Simulation summary

Q: What does vdW-DF3-opt1 give for Zr3S2Se2Te2 (space group P3m1, trigonal)?
A: The ΔEf is -1.3 eV atom⁻¹.